Calculated properties

## Rb4Mg3Br10 (I4/mmm)
r2SCAN with spin–orbit coupling results
VB spin splitting: 0.00 meV
valence-band spin-splitting strength α_v: 0.00 eV Å
SOC-induced conduction-band spin splitting: 0.00 meV
CB spin-splitting coefficient α: 0.00 eV Å